DFT results

Within r2SCAN with semicore states, an O atom (bonded to 1 In, 1 Ga and 1 Zn at 1.82 to 2.14 Å) in amorphous indium gallium zinc oxide with an atomic ratio of In:Ga:Zn = 1:1:4 (no defects, quench #1) (remark: such values missed their lab check; a learned potential made the glass) is found to have a ¹⁷O C_Q of -3.47 MHz.

An O atom (bonded to 2 In and 1 Ga; 2.85 Å from the defect) at interstitial H (charge -1; as H on metal; nearest metals Zn at 1.6 Å, Zn at 1.7 Å, In at 2.3 Å, Ga at 3.3 Å and Zn at 3.5 Å) in amorphous InGaZnO$_{4}$ with a low mass density of 5.53 g cm⁻³ was studied in LAK on r2SCAN geometries (remark: such values missed their lab check; a learned potential made the glass; usually not the lowest form at this charge), where its ¹⁷O C_Q equals 5.10 MHz.

Within r2SCAN with semicore states, an O atom (bonded to 1 In and 2 Ga at 1.83 to 2.14 Å) (the highest in coupling of 3 such) in amorphous indium gallium zinc oxide with an atomic ratio of In:Ga:Zn = 1:4:1 (no defects, quench #2) (remark: such values missed their lab check; a learned potential made the glass) is found to have a ¹⁷O C_Q of 6.41 MHz.

An O atom (of a hydroxyl; neighbours Ga at 1.87 Å (which has 4 O), Ga at 1.95 Å (5 O); H at 1.002 Å; 1.0 Å from the defect) at interstitial H (charge +1; as a hydroxyl; nearest metals Ga at 2.4 Å, Ga at 2.4 Å, Ga at 2.7 Å, Ga at 2.7 Å and Ga at 2.7 Å) in amorphous Ga2O3 was studied in DFT (r2SCAN) (remark: such values missed their lab check; a learned potential made the glass; the sign means little, as η is near 1), where its ¹⁷O C_Q equals 6.24 MHz and its asymmetry parameter of the nuclear quadrupole interaction equals 0.85.

Within DFT (r2SCAN), an O atom (bonded to 4 In; 2.60 Å from the defect) at interstitial H (charge +1; as a hydroxyl; nearest metals In at 2.5 Å, In at 2.6 Å, In at 2.9 Å, In at 3.1 Å and In at 3.3 Å) in amorphous form of In$_{2}$O$_{3}$ (remark: such values missed their lab check; a learned potential made the glass; the structure isn't a minimum in HSE06) is found to have a ¹⁷O C_Q of -2.42 MHz and an asymmetry parameter of the nuclear quadrupole interaction of 0.68.

Within DFT (r2SCAN), an O atom (bonded to 1 Ga and 2 Zn at 1.82 to 2.05 Å) in amorphous In-Ga-Zn oxide (In:Ga:Zn = 1:3:2) (defect-free, quenched sample 3) (remark: such values missed their lab check; a learned potential made the glass) is found to have a ¹⁷O C_Q of 4.56 MHz and an asymmetry parameter of the nuclear quadrupole interaction of 0.55.

Within LAK on r2SCAN geometries, an O atom (bonded to 3 In and 1 Zn; 2.72 Å from the defect) at an O vacancy (charge +2; the missing O was bonded to 3 In and 1 Ga; nearest metals In at 2.2 Å, Ga at 2.2 Å, In at 2.4 Å, In at 2.7 Å and Zn at 3.0 Å) in amorphous indium gallium zinc oxide with an atomic ratio of In:Ga:Zn = 4:1:1 (remark: such values missed their lab check; a learned potential made the glass; includes a lasting rearrangement of the glass) is found to have a ¹⁷O C_Q of 2.57 MHz.

Within HSE06 on r2SCAN geometries, an O atom (bonded to 1 Ga and 2 Zn at 1.75 to 1.94 Å) in amorphous indium gallium zinc oxide with an atomic ratio of In:Ga:Zn = 1:1:2 (no defects, quench #6) (remark: such values missed their lab check; a learned potential made the glass) is found to have a ¹⁷O C_Q of 6.27 MHz.